Computed values

r2SCAN run on NaV2O4 [Pmmn] finished: magnetization M = 0.4 μ_B/atom
PBE run on HfFe6Ga6 [Immm] finished: magnetization M = 0.8 μ_B/atom
PBE run on Ti2Cr3AuGa3 [P63/mcm] finished: magnetization M = 0.9 μ_B/atom
PBEsol run on ordered MnSe0.75Te0.25, nanosheet, +0.75% uniaxial strain along a shortest lattice vector finished: magnetization M = 0.7 μ_B/atom